First-principles data

Compound	Space group	Case	Functional	Remark	Result
AlV4Te8	F-43m	on the lattice of Nb4AlTe8	DFT (r2SCAN)	doubtful	D(E) averaged from about 0.4 eV below to about 0.4 eV above EF 0.372 states/eV per atom; DOS spin polarization near EF 85.64 %
Zr5Ta3Si8	Pmm2	-	DFT-PBE	-	D(E) averaged from about 0.4 eV below to about 0.4 eV above EF 0.518 states/eV per atom
La3FeAl2O9	P4/mmm	+2.4% biaxial strain in the (001) plane, other dimensions held	DFT-PBEsol	-	D(E) averaged from about 0.4 eV below to about 0.4 eV above EF 0.212 states/eV per atom; DOS spin polarization near EF -63.69 %; ΔE vs. the undeformed cell 17.57 meV per atom; average in-plane stress (tensile positive) 10.53 GPa
Ba2FeNbO6 (barium ferroniobate)	P4/mmm	P4/mmm order with 33% unlike pairs	DFT-PBEsol	not the ground state	D(E) averaged from about 0.4 eV below to about 0.4 eV above EF 0.225 states/eV per atom; DOS spin polarization near EF -40.18 %; maximum local spin moment 3.299 μB
Nb2CN	Imma	-	DFT-PBEsol	-	D(E) averaged from about 0.4 eV below to about 0.4 eV above EF 0.375 states/eV per atom
IrCo2	I4/mmm	at 2.5 GPa	PW91	-	D(E) averaged from about 0.4 eV below to about 0.4 eV above EF 1.432 states/eV per atom; maximum local spin moment 1.459 μB
Ni2MgP	Pnma	+0.5% uniaxial strain along [001]	DFT-PBE	-	D(E) averaged from about 0.4 eV below to about 0.4 eV above EF 0.385 states/eV per atom
NbTi2N3	C2/m	C2/m order with 44% unlike pairs	DFT (r2SCAN)	-	D(E) averaged from about 0.4 eV below to about 0.4 eV above EF 0.420 states/eV per atom; energy measured from that of the C2/m ordering with an unlike-pair fraction of 50% -8.045 meV per atom